Simulation summary

Formula; Space group; Theory; ρ_calc [g cm⁻³]; ⟨d_NN⟩ [angstrom]; Lattice parameter a [angstrom]; b-axis length [angstrom]; c-axis length [angstrom]; Mean P–neighbor distance (4 nearest neighbors) [angstrom]
Al2Ga2N3P; Fmm2; DFT (PBE); 4.185; 1.991; 6.704; 6.796; 9.280; 2.268